Computed values

With DFT (PBEsol), we obtain for Cr substituting for Al in Ti4AlN3 [P63/mmc] (25% Cr) (remark: doubtful: the moment doesn't fit the electron count, so bands are partly filled on this k-mesh) a calculated gap between filled and empty levels of 0.000 eV. Calculations on a neutral Ca interstitial in Ca2Rh3NiGa4 [P-4m2] (30-atom cell, from the pure elements) with r²SCAN+SOC (remark: doubtful: it includes the strain energy of another functional's geometry) yield a formation energy of 3.1 eV. Calculations on Au substituting for Ir (next to 10 Ir and 2 Ti) in TiIr7 [Fm-3m] (1 in 28) with DFT (PBEsol) yield a substitution energy of 1.1 eV. With HSE06 hybrid DFT, we obtain for a Rh-for-Zn substitution in LiNbO3-type ZnTiO₃ [R3c] (substituted fraction x = 1/8) a net spin moment of the cell of 1 μB. With r2SCAN meta-GGA, we obtain for a Cs-for-Fr substitution (next to 3 Cl and 3 H) in Fr₃HCl₂ [P3̄m1] (substituted fraction x = 1/12) a lattice constant a of 4.901 Å, a lattice constant c of 12.12 Å, a mean distance from the doped site to its 6 nearest neighbours of 3.411 Å and a change in volume per atom of -0.386 %. Calculations on Sc₆MnGa₅ intermetallic [Immm] with DFT (PBEsol) yield an elastic Debye temperature of 390.1 K. With r²SCAN+D3(BJ)+SOC, we obtain for a Li-for-Pt substitution in L12 Pt₃Ag [Pm3̄m] (substituted fraction x = 1/24) (remark: doubtful: it includes the strain energy of another functional's geometry) a substitution energy of -1.0 eV. With DFT (PBEsol), we obtain for the (100) surface of La2SbTe3 [P4/nmm] (4.4 Å film) a surface energy of 0.6 J/m2. With HSEsol, we obtain for the (101̄0) surface plane of BaCu₂Al intermetallic [R3̄m] (film 7.4 angstroms in thickness) a work function of 3.4 eV. With DFT (PBEsol), we obtain for the (110) surface plane of K₂NbCl₂Br₄ [C2/m] (film 11.7 angstroms in thickness) a calculated band gap of 0.0 eV. Calculations on a Cd-for-Pd substitution in palladium boride Pd₂B [Pnnm] (substituted fraction x = 1/16) with r2SCAN meta-GGA yield a lattice constant a of 4.628 Å, a lattice constant b of 5.288 Å, a lattice constant c of 3.172 Å, a mean distance from the doped site to its 3 nearest neighbours of 2.408 Å and a change in volume per atom of 1.918 %. With DFT (PBEsol), we obtain for P substituting for N in Ti3CAsN [P-3m1] (1 in 8) a density of states within about 0.4 eV of the Fermi level of 0.402 states/eV per atom. Calculations on the zirconium titanium silicide ZrTiSi [P4/nmm] with MGGAC yield a density of states within about 0.4 eV of the Fermi level of 0.740 states/eV per atom. With DFT-LDA, we obtain for the (001) surface plane of rock-salt CdO (film 7.1 angstroms in thickness) a density of states within about 0.2 eV of the Fermi level of 0.172 states/eV per atom. Measurements on undoped Bi2Se3 (phase not stated) find a band gap of 0.3 eV (bulk, approximate). With TM, we obtain for a Sb-for-Bi substitution in bismuth selenide Bi₂Se₃ [R3̄c] (substituted fraction x = 1/12) a calculated widest gap near the Fermi level of 0.645 eV and a calculated gap between filled and empty levels of 0.645 eV. With HSE06 hybrid DFT, we obtain for Rb2HgO2 [I4/mmm] (remark: doubtful: the k-points may have missed a band edge, or a crossing of bands) a calculated widest gap near the Fermi level of 3.641 eV and a calculated gap between filled and empty levels of 3.641 eV.